Crystal	Symmetry	Case	Functional	Remark	Result
reaction Mo(Cp)* → Mo(cyclo[CCHCHCHCH])* + H* on Si-terminated Mo3Si(110)	-	-	rev-vdW-DF2	this method puts whole depositions too far uphill	reaction energy (each species adsorbed separately) 0.55 eV
glassy InGaZnO4	-	O atom (bonded to 2 In and 1 Ga; 3.59 Å from the defect) at an O vacancy holding two H (charge 0; as two H on metals; the missing O was bonded to 2 In and 1 Zn; nearest metals In at 2.0 Å, In at 2.4 Å, Zn at 3.2 Å, Ga at 3.3 Å and Ga at 3.6 Å)	LAK on r²SCAN geometries	such values missed their lab check; a learned potential made the glass	quadrupole coupling C_Q of ¹⁷O 5.20 MHz
amorphous In-Ga-Zn-O (In:Ga:Zn = 2:2:1)	-	Ga atom (bonded to 4 O; 3.01 Å from the defect) at interstitial H (charge -1; as a hydroxyl; nearest metals Zn at 2.5 Å, In at 2.6 Å, In at 2.6 Å, Zn at 2.9 Å and Ga at 3.0 Å)	HSE06 on r²SCAN geometries	such values missed their lab check; a learned potential made the glass; metals trap two of the electrons, and in HSE06 such forms are almost never as stable as charge +1; includes a lasting rearrangement of the glass	quadrupole coupling C_Q of ⁷¹Ga 13.8 MHz
B1-phase AlN with Ca occupying 25% and Ta occupying 12.5% of cation sites	-	relaxed lattice parameters and positions (zero stress), one Al30Ca12Ta6N48 SQS, no configurational averaging	r²SCAN+rVV10	this method missed its lab check	energy relative to the wurtzite phase 179.1 meV per formula unit
the 180° domain wall on (100) in polar orthorhombic (Pca21) ZrO2	-	with the tetragonal pattern reversed and the polar layers in register	r²SCAN+rVV10	-	mean bond length of Zr (inside a domain) 2.160 Å; mean bond length of Zr (at the wall) 2.169 Å; mean bond length of Zr (at the moving wall's transition state) 2.188 Å
gas-phase dissociative electron attachment e⁻ + FeCpCl → FeCp⁻ + Cl	-	-	B2GP-PLYP-D3(BJ)//ωB97X-D3(BJ)	not checked against measurements	thermochemical threshold energy at 0 K 4.07 eV
the gas-phase ion-pair formation e⁻ + IrClBr3 → IrBr3⁺ + Cl⁻ + e⁻	-	-	PBE0-D3(BJ)//ωB97X-D3(BJ)	not checked against measurements; a ground state's spin is unsure	thermochemical threshold energy at 0 K 7.81 eV
gaseous GeH3(NiPr2)	-	name: (diisopropylamino)germane	ωB97M-V//ωB97X-D3(BJ)	not checked against measurements	vertical ionization energy 7.77 eV; adiabatic ionization energy 7.34 eV
reaction Rh(hfac)(CO)2(g) + CH3CH(CH3)OH(g) → Rh(s) + 1/2 Hhfac(g) + CH3C(CH3)O(g) + CHF3(g) + 1/4 C2H4(g) + 3 CO(g)	-	Hhfac: hexafluoroacetylacetone (enol), hfac: hexafluoroacetylacetonate	CCSD(T) with measured sublimation enthalpies	-	reaction enthalpy at 298 K 1.13 eV
HCl-dosed hydroxylated m-HfO2(001), 7.6 bridging OH/nm² before dosing and 5.7 HCl/nm² adsorbed	-	simulation cell with a 1.05 nm² cross-section parallel to the surface	rev-vdW-DF2//r²SCAN+rVV10	a rebuilt layer, which a real surface needn't reach	shift of the vacuum level from the unmodified surface (against the potential deep in the slab) 1.69 eV
gaseous Mo(MeCp)(NO)	-	name: (methylcyclopentadienyl)(nitrosyl)molybdenum	B2GP-PLYP-D3(BJ)//ωB97X-D3(BJ)	not checked against measurements; a ground state's spin is unsure; spin-contaminated	vertical ionization energy 6.43 eV; adiabatic ionization energy 6.23 eV; vertical electron affinity 1.08 eV; adiabatic electron affinity 1.38 eV
Ru(0001) surface with a 1/4 ML p(2×2) oxygen adlayer in hcp hollow sites	-	Cl atom (bonded to Si, and to Ru of the surface) of intact adsorbed SiH2Cl2, θ = 0.99 nm⁻²	r²SCAN ΔSCF on r²SCAN+rVV10 geometries	its lab check passed, but had no case like this; at best metastable, as a reacted form is lower	core-level Cl 2p3/2 binding energy (from the Fermi level, calibrated to one measured line) 200.00 eV
H-covered Si0.5Ge0.5(100)-(2×1) in which both atoms of every dimer carry one H each	-	reaction SiH4 → SiH3* + H* (opening one of the surface's Si-Ge bonds), cell footprint 1.22 nm²	rev-vdW-DF2//r²SCAN+rVV10	not checked against measurements; one random arrangement of the alloy	reaction energy (from the separated reactants to the adsorbed products) -0.21 eV
TaN	P-6m2	self-supporting film (orientation (0001), thickness 1.88 nm), 13 atomic layers, Ta-terminated on both sides, T = 300 K, transport along [1-100]	PBEsol + non-self-consistent spin-orbit coupling on rescaled r²SCAN geometries	not checked against measurements; functionals differ widely on its moments	ballistic conductance per width (Fermi level shifted by -0.2 eV) 10.1 G₀/nm; ballistic conductance per width (Fermi level shifted by -0.1 eV) 9.26 G₀/nm; ballistic conductance per width (Fermi level shifted by +0.1 eV) 6.84 G₀/nm; ballistic conductance per width (Fermi level shifted by +0.2 eV) 5.67 G₀/nm
the reaction Pt(MeCp)(CH3)3* + H* → Pt(MeCp)(CH3)2* + CH4* on Si-terminated PtSi(011) (axes b < a < c)	-	-	r²SCAN+rVV10//rev-vdW-DF2	the same calculation in rev-vdW-DF2 missed its lab check	activation barrier from the separately adsorbed reactants 1.17 eV
the second transition state in the aqueous cleavage of the Ge-O bond of Ge(OH)3-OSiH3 (a cluster model of SiGe's oxide) by HBr	-	3 further explicit waters, etchant at 1 mol/L, its parts already together, associative path; at this point: Ge-O breaks	B3LYP-D4/C-PCM	-	Ge-O distance (bond to the leaving group) 2.414 Å; magnitude of the imaginary frequency 93 cm-1
solid Co(tBu-dad)2	-	molecular crystal, P212121, Z = 4 (primitive cell)	PBE0-D4//rev-vdW-DF2	the same calculation in rev-vdW-DF2 missed its lab check on differences between like compounds	static sublimation energy (no vibrations) 99.6 kJ/mol; sublimation enthalpy at 298 K (estimated as the static energy minus 2RT) 94.7 kJ/mol; D4 dispersion part of the static sublimation energy 123.9 kJ/mol
amorphous In-Ga-Zn oxide (In:Ga:Zn = 5:1:6)	-	O atom (bonded to 1 In, 1 Ga and 1 Zn at 1.84 to 2.14 Å), defect-free, quenched sample 4	r2SCAN	such values missed their lab check; a learned potential made the glass	quadrupole coupling C_Q of ¹⁷O -4.79 MHz; field-gradient asymmetry η 0.87
a free-standing (-201) film of 10 cation layers cut from θ (C2/m) Al2O3	-	indexed on a 11.8 × 2.9 × 5.6 Å cell, bare	r²SCAN+rVV10	this method missed its lab check	change from the bulk in the spacing between cation layers 1 and 2 (counted from the surface, mean of both faces) -9.0 %; change from the bulk in the spacing between cation layers 2 and 3 (counted from the surface, mean of both faces) 0.6 %; change from the bulk in the spacing between cation layers 3 and 4 (counted from the surface, mean of both faces) -1.2 %; change from the bulk in the spacing between cation layers 4 and 5 (counted from the surface, mean of both faces) 0.1 %; change from the bulk in the spacing between cation layers 5 and 6 (counted from the surface, mean of both faces) 0.0 %
zinc-blende GaAs	F-43m	Cu on Ga's site next to O on As's site, in its lowest form at each charge	DD-r²SCAN	-	lowest principal value of the elastic dipole (positive if it expands the crystal) (charge -1, Fermi level at the valence band top) -12.0 eV; middle principal value of the elastic dipole (positive if it expands the crystal) (charge -1, Fermi level at the valence band top) -12.0 eV; highest principal value of the elastic dipole (positive if it expands the crystal) (charge -1, Fermi level at the valence band top) -4.8 eV
C	Fd-3m	Ge on C's site next to a vacancy of C, in the lowest form on its migration path	PBEsol	the same calculation in r2SCAN missed its lab check	relaxation volume (charge -2, Fermi level at the valence band top) 5.6 Å³; relaxation volume (charge -2, Fermi level at the conduction band bottom) 4.0 Å³
o-HfO2 (Pca2₁, polar) with 3.12% of O sites vacant and uncompensated	-	unstressed Hf32O62 supercell, single-domain, long axis labelled 1, positive 3 along the polarization relative to the fluorite parent phase	LDA	not checked against measurements	elastic constant C44 95 GPa; elastic constant C55 101 GPa; elastic constant C66 144 GPa
Al2O3 film on the GaN(0001) substrate	-	Al atom (bonded to 5 O at 1.76 to 2.20 Å; 3.9 Å into the amorphous Al2O3 from the interface at the N face (000-1) of GaN) in a stack	HSE06	one small model of the interface; the glass has partly ordered	intrinsic-atomic-orbital (IAO) charge of Al (ground state) 1.32 e
clean W(110) vs. amorphous SiO2 with 4.1 OH/nm²	-	initial uptake of tetrakis(ethylmethylamido)hafnium after the inhibitor (dimethylamino)trimethylsilane (100 Pa; a full layer wherever it stays), precursor gas at 10 Pa	transition-state theory on rev-vdW-DF2//r²SCAN+rVV10 (no better than guessing on published processes)	this method missed its lab check on sticking probabilities; first steps on ideal surfaces, not a film's selectivity; one patch of a glass that a learned potential made; the slab has a lower form; this approach missed its lab check on selectivity; uptake on SiO2 may be too high; uptake on W(110) may be too high	log10 of the uptake rate on W(110) over that on SiO2 (150 °C) 10.5; log10 of the uptake rate on W(110) over that on SiO2 (250 °C) 8.6
surface reaction CH2C(O)CHC(CH2)O_ads → CH2C(O)CHC(CH)O_ads + H_ads on single-crystal Pt(111)	-	-	RPBE//rev-vdW-DF2	-	activation barrier from the adsorbed reactant 0.68 eV
SiC surface species on an Al3Ti(110) slab with aluminum termination	-	-	r²SCAN+rVV10//rev-vdW-DF2	the same calculation in rev-vdW-DF2 missed its lab check	formation energy (against CH4(g), SiH4(g) and H2(g)) 1.44 eV
diamond-cubic Ge	-	Ni interstitial, in the lowest-energy configuration along its migration path	PBEsol	the same calculation in r2SCAN missed its lab check	relaxation volume (charge 0) 7.5 Å³
compacted amorphous SiO2	-	one Cl2 molecule, at one cell's limiting aperture, a ring window of 9 Si and 9 O atoms, centered 1.96 Å from the closest atom of the undeformed glass, nearest contact Cl–O 2.59 Å	r²SCAN+rVV10	not checked against measurements; the glass is a bond-switching model; for the intact gas, which may also react with the glass	barrier to permeation (highest point of the easiest path through the glass, relative to the free gas) 2.55 eV; barrier to diffusion (highest point of the easiest path through the glass, relative to the lowest site) 2.66 eV; zero-point correction to the barrier to permeation 0.05 eV
gas-phase dissociative electron attachment e⁻ + GaH(NEtMe) → GaH⁻ + NEtMe	-	-	B2GP-PLYP-D3(BJ)//ωB97X-D3(BJ)	not checked against measurements	thermochemical threshold energy at 0 K 1.65 eV
gas-phase reaction AsMeCl2 → AsCl2 + Me	-	-	CCSD(T)//PBE0-D3(BJ)	-	bond dissociation enthalpy at 298 K 262.8 kJ/mol
the aqueous conversion of [Ta(C3H7NO2)(OH)5] (octahedral, singlet, ligand bound by 1 carboxyl O, protonated at amine N) to [TaO(C3H7NO2)(OH)3(H2O)] (octahedral, singlet, ligand bound by 1 carboxyl O, protonated at amine N)	-	balanced by liquid water; ligand, in any protonation state: β-alaninate	r²SCAN-D4/SMD//B3LYP-D4 with no outer waters	not checked against measurements	standard Gibbs energy change at 25 °C 5.2 kJ/mol
C in place of one W atom in the top plane of the W(110) surface	-	C relaxes off the site	BEEF-vdW on rescaled rev-vdW-DF2 geometries	the same calculation in rev-vdW-DF2 missed its lab check on pure metals	substitution energy (C taken from gaseous CH4 minus 2 H2, W returned to solid W) 2.56 eV; segregation energy (from the like site 4.4 Å deep, negative if this site is favored) -1.84 eV